Computed values

RPBE//rev-vdW-DF2 gives CH3CHCH2* → CH2CHCH2* + H* on Mo(111) a forward activation barrier from the adsorbed reactant of 0.33 eV and a transition-state energy relative to the gas-phase reactant of -0.21 eV.

r2SCAN gives an In atom (bonded to 5 O; to 6 O without the defect; 2.89 Å from the defect) at interstitial H (charge -1; as H on metal; nearest metals Zn at 1.7 Å, In at 1.9 Å, In at 2.9 Å, Zn at 3.1 Å and In at 3.5 Å) in amorphous In-Ga-Zn oxide (In:Ga:Zn = 5:1:3) (remark: not checked against measurements; a learned potential made the glass; usually not the lowest form at this charge; includes a lasting rearrangement of the glass; without the cell's charged background, about 0.2 eV higher per unit of positive charge; with the core hole its sign may differ) an initial-state contribution to the In 1s binding energy shift from the average over In atoms in the defect-free film of 0.04 eV and a change in the atom's initial-state In 1s binding energy on introducing the defect of 0.40 eV.

harmonic transition-state theory on r2SCAN+rVV10//rev-vdW-DF2 predicts that the splitting of adsorbed SiCl2CH3 into adsorbed SiClCH3 and one chlorine adatom on the silicon-terminated (10-11) plane of hexagonal MoSi2 (remark: the same calculation in rev-vdW-DF2 missed its lab check on barriers) has a log10 kf(200 °C) in s⁻¹ of 9.4, a log10 kf(300 °C) in s⁻¹ of 9.9, a log10 kf(400 °C) in s⁻¹ of 10.2 and a lg(k_rev/s⁻¹) at 300 °C, site-normalised, unit coverages of 3.4.

LAK on r2SCAN geometries gives a Ga atom (bonded to 5 O; 2.60 Å from the defect) at interstitial H (charge -1; as a hydroxyl; nearest metals Ga at 2.5 Å, Ga at 2.6 Å, Zn at 2.7 Å, Zn at 2.7 Å and Zn at 3.0 Å) in a-InGaZnO (In:Ga:Zn = 2:1:2) (remark: such values missed their lab check; a learned potential made the glass; it may ionize in a larger cell; metals trap two of the electrons, and in HSE06 such forms are almost never as stable as charge +1; includes a lasting rearrangement of the glass) a ⁷¹Ga quadrupolar coupling constant C_Q of -22.3 MHz.

r2SCAN predicts that Mg (space group I4/mmm) (remark: not checked against measurements; in this method it relaxed into a higher symmetry; the lattice has imaginary phonons at 295 K in one or more functionals) has an electron-phonon coupling strength λ of 0.276, a λtr (∥ a) of 0.231, a c-axis transport electron–phonon coupling constant of 0.231 and a logarithmically averaged phonon energy ħω_log of 19.4 meV. Measurements on Mg (P63/mmc) find an electron–phonon coupling constant of 0.35.

HSE06-D3(BJ)//r2SCAN+rVV10 predicts that the reaction GeH4(g) → GeH3* + H* (dissociative adsorption; GeH3 goes to the Ge atom and H to the Si atom) at the two atoms of one dimer (bare Si and bare Ge) on otherwise H-covered Si(001)-2×1 (2.36 nm² cell) (remark: r2SCAN+rVV10 missed its lab check on barriers) has an activation energy from the adsorbed state of 0.38 eV, a ΔE‡ measured from the infinitely separated reactants of -0.09 eV and a barrier for the reverse reaction of 2.25 eV.

ωB97M-V//ωB97X-D3(BJ) predicts that gaseous MoO2Cl(OtBu) (name: (tert-butoxo)chlorodioxomolybdenum) has an E(cation//cation) − E(cation//neutral) of -0.84 eV and an energy change of the anion on relaxation from the neutral geometry of -0.92 eV.

B2GP-PLYP-D3(BJ)//ωB97X-D3(BJ) predicts that gaseous RhBr(CO)2 (name: bromodicarbonylrhodium) (remark: not checked against measurements) has an IP_vert of 9.58 eV, an adiabatic ionization energy of 9.42 eV, an EA (vertical) of 2.00 eV, an adiabatic EA of 2.50 eV and a VDE (anion) of 3.03 eV.